Computed values

NiAs-type NiTe (space group P63/mmc) / GGA-PBEsol / density of states within about 0.2 eV of the Fermi energy 0.592 states/eV per atom / average Fermi velocity 4.950 10⁵ m/s / ħω_p (directional average) 6.008 eV / unscreened plasma energy in the basal plane 5.630 eV / bare c-axis plasma frequency ω$_{p}$,c 6.700 eV / direction-averaged ρλ 8.056 10⁻¹⁶ Ω m²
tetragonal SrNi$_{2}$As$_{2}$ (space group I4/mmm, tetragonal), +3% biaxial strain in the (001) plane / RPBE / density of states within about 0.2 eV of the Fermi energy 0.619 states/eV per atom / strain energy 10.31 meV per atom / mean in-plane stress σ$_{∥}$ (positive = tensile) 2.975 GPa
AuCdGe8 (space group Cmmm) / GGA-PBEsol (remark: doubtful) / density of states within about 0.2 eV of the Fermi energy 0.360 states/eV per atom
monoclinic TiWNi$_{2}$Si$_{4}$ (space group P2/m, monoclinic), at 4 GPa / r²SCAN / density of states within about 0.2 eV of the Fermi energy 0.431 states/eV per atom
rhombohedral BaSr$_{4}$ (space group R$\bar{3}$m, rhombohedral) / r²SCAN / density of states within about 0.2 eV of the Fermi energy 1.312 states/eV per atom
hexagonal Li$_{2}$NF (space group P$\bar{6}$m2, hexagonal) / GGA-PBE / density of states within about 0.2 eV of the Fermi energy 0.108 states/eV per atom
hexagonal CoCu (space group P$\bar{6}$m2, hexagonal) / revTPSS / density of states within about 0.2 eV of the Fermi energy 0.737 states/eV per atom / average Fermi velocity 4.101 10⁵ m/s / spin polarisation near the Fermi level -55.96 % / largest local spin magnetic moment μ$_{spin}$ 1.601 μB
Hf4S4Te3Se, sheet, on the lattice of Ti4S4Te3Se / GGA-PBEsol / density of states within about 0.2 eV of the Fermi energy 0.275 states/eV per atom
B2 CuPd (space group Pm-3m), -1% biaxial strain in the (001) plane / revPBE (remark: doubtful) / density of states within about 0.2 eV of the Fermi energy 0.685 states/eV per atom / mean in-plane stress σ$_{∥}$ (positive = tensile) -0.718 GPa
cubic lanthanum(III) hydride / revPBE (remark: doubtful) / density of states within about 0.2 eV of the Fermi energy 0.020 states/eV per atom
tetragonal Fe$_{2}$YSi$_{2}$ (space group I4/mmm, tetragonal), on the lattice of Fe2ZrSi2 / WC+SOC / density of states within about 0.2 eV of the Fermi energy 0.883 states/eV per atom
trigonal Zr$_{4}$In$_{2}$CN (space group P$\bar{3}$m1, trigonal), on the lattice of Ti4In2CN / r²SCAN / density of states within about 0.2 eV of the Fermi energy 0.325 states/eV per atom